Calculated properties

CrPt₂Sn₄ (R-3m) by r2SCAN -> mean Bader charge (Cr) 0.70 e, mean Bader charge (Pt) -1.35 e, mean Bader charge (Sn) 0.50 e
LaAlSn (P3m1) by r2SCAN -> states at Fermi level with spin-orbit coupling 0.09 per eV per atom
Hf4CuP (P4/mcc) by r2SCAN -> states at the Fermi level per eV per atom of its element (Hf 5d) 0.94, states at the Fermi level per eV per atom of its element (Cu 3d) 0.15, states at the Fermi level per eV per atom of its element (P 3p) 0.12
Zr₂AuAl₂ (C2/m) by r2SCAN -> states at Fermi level with spin-orbit coupling 0.42 per eV per atom
CrVO4 (P21) by r2SCAN+U -> electron mass (along b) 2.5 m_e, electron mass (at 19° from c) 3.3 m_e, electron mass (at 19° from the normal to the bc plane) 6.7 m_e
MnNiCu₂ (P4/mmm) by r2SCAN -> electrons per atom (filled shells, Mn 3d) 5.6, band centre from the Fermi level (filled shells, Mn 3d) -3.29 eV, electrons per atom (filled shells, Ni 3d) 8.9, band centre from the Fermi level (filled shells, Ni 3d) -2.06 eV, electrons per atom (filled shells, Cu 3d) 9.7, band centre from the Fermi level (filled shells, Cu 3d) -3.43 eV
BaYCuCoO₅ (P4mm) by HSE06 -> calculated band gap 2.5 eV
Nb₆GaSn (Pm-3) by r2SCAN -> states at Fermi level with spin-orbit coupling 1.19 per eV per atom